Calculations on LuIrSi3 (space group I4mm) with PBEsol+SOC yield a calculated energy gap of 0.00 eV.
With r2SCAN, we obtain for Al3NP2 (space group P3m1) an average electron effective mass of 0.21 mₑ.
Calculations on IrSbP (space group No. 14) (biaxially strained by -0.8% in the (001) plane) with HSE06 yield a cell length a of 6.152 Å, a length of lattice vector b of 6.113 Å, a c-axis lattice parameter of 6.244 Å, a theoretical density of 10.55 g/cc, an average distance from each atom to its closest neighbor of 2.399 Å and a shortest Ir nearest-neighbour distance of 2.338 Å.
Calculations on BaCF (space group C2/m) (+1.5% shear strain between [100] and [010]) with r²SCANh yield a calculated energy gap of 4.36 eV.
Calculations on SnCdSeTe (space group R3m) (on the lattice of SnGeSeTe) with r²SCAN+rVV10 yield an average distance from each atom to its closest neighbor of 2.962 Å and an average distance from the Cd site to the atoms in its nearest-neighbour shell of 2.924 Å.
With MACE-MPA-0+D3(BJ) (machine-learned potential), we obtain for ordered TlOCl0.5Br0.5 (space group No. 25) (remark: without LO-TO splitting) a maximum zone-center phonon frequency (no LO-TO splitting) of 550 1/cm.
Calculations on Be2SnPbAs4 (space group No. 82) (at 3 GPa) with HSE06 yield a cell length a of 5.558 Å, a c-axis lattice parameter of 11.20 Å, a theoretical density of 6.179 g/cc, an average distance from each atom to its closest neighbor of 2.329 Å, a shortest Be nearest-neighbour distance of 2.229 Å and a distance from beryllium to the furthest atom in its first coordination sphere of 2.240 Å.
Calculations on KLaFeCl6 (space group No. 149) (at the lattice parameters of KYFeCl6) with HSE06 yield a largest local magnetic moment (spin contribution) of 3.651 Bohr magnetons.
With r2SCAN, we obtain for Ni3AuCu2Sb2 (space group Amm2) a density of electronic states g(E) within roughly 0.2 eV on either side of the Fermi level of 0.534 states/eV per atom.
Calculations on Ti3NbRu3Co (space group No. 99) with r2SCAN yield a density of electronic states g(E) within roughly 0.2 eV on either side of the Fermi level of 0.366 states/eV per atom, a spin polarization P close to the Fermi level of 26.90 %, a Voigt–Reuss–Hill shear modulus of 101.1 GPa, a Hill Young's modulus E_H of 262.5 GPa, an elastic stiffness c11 of 386.3 GPa and an elastic stiffness c12 of 118.0 GPa.
Calculations on Mo3Co3Pt2 (space group No. 25) with HSE06 yield a magnetic moment per atom of 0.91 μB per atom.
With r2SCAN, we obtain for Ca3Ag4In2 (space group No. 12) (-2.4% axial strain in the [100] direction) a density of electronic states g(E) within roughly 0.2 eV on either side of the Fermi level of 0.502 states/eV per atom, a strain energy of 1.848 meV/atom and a uniaxial stress (tension positive) of -1.034 GPa.